Crystal & Symmetry & System & Theory & Remark & Result \\
\hline
cubic CaMgAg4 & F-43m & Cd_Mg, 1-in-4 replacement & MS-B86bl & - & density of states within about 0.4 eV of the Fermi level 0.464 states/eV per atom \\
triclinic NbW2MoS8 & P1 & Ta_W (site 1 of 2), 1-in-6 replacement & GFN1-xTB (tight binding) & - & density of states within about 0.4 eV of the Fermi level 0.508 states/eV per atom \\
La3Co2In4 & P3 & Hg substituting for In (next to 3 In and 6 La), 1 in 12 & hybrid DFT (HSE06) & doubtful: the result may owe much to the strain of another method's geometry & density of states within about 0.4 eV of the Fermi level 0.527 states/eV per atom \\
Hf5ZrTi2N4 & P1 & neutral Hf-on-Ti antisite, 36-atom cell & hybrid DFT (HSE06) & - & density of states within about 0.4 eV of the Fermi level 0.338 states/eV per atom \\
hexagonal La10Ge3As3 & P-62m & Pb_Ge, 1-in-6 replacement & DFT (r2SCAN) & - & density of states within about 0.4 eV of the Fermi level 0.914 states/eV per atom \\
tetragonal TaWMoSi6 & I4mm & - & DFT (LDA) & - & density of states within about 0.4 eV of the Fermi level 0.208 states/eV per atom \\
BaAuZnIn & R3m & Cd substituting for In, 1 in 8 & r2SCAN+SOC & - & density of states within about 0.4 eV of the Fermi level 0.610 states/eV per atom \\
trigonal CoAg & P3m1 & Pb_Ag (site 1 of 2), 1-in-18 replacement & DFT (r2SCAN) & - & density of states within about 0.4 eV of the Fermi level 0.594 states/eV per atom; spin polarisation near the Fermi level -55.21 %; largest spin moment on one atom 2.146 μB \\
tetragonal HfCoGe & P4/nmm & Si_Ge, 1-in-8 replacement & DFT (r2SCAN) & - & density of states within about 0.4 eV of the Fermi level 0.606 states/eV per atom \\
SrNb7O9 & P4/mmm & neutral Nb vacancy (site 2 of 3), 34-atom cell & DFT (PBEsol) & - & density of states within about 0.4 eV of the Fermi level 0.246 states/eV per atom \\
monoclinic AlTa2W5 & Pm & - & MS1 & - & density of states within about 0.4 eV of the Fermi level 0.634 states/eV per atom \\
Ru5Co3 & P3m1 & Mo substituting for Ru (site 4 of 5), 20% Mo & OFR2 & - & density of states within about 0.4 eV of the Fermi level 1.040 states/eV per atom; largest spin moment on one atom 1.500 μB \\